Simulation summary

When orthorhombic PbCdMgO$_{4}$ (Imma, #74) is calculated with DFT-LDA, the energy of mixing ΔE$_{mix}$ (reference states: Cd$_{2}$PbO$_{4}$ and Mg$_{2}$PbO$_{4}$, both in space group Fd$\bar{3}$m) is 31.77 meV/atom.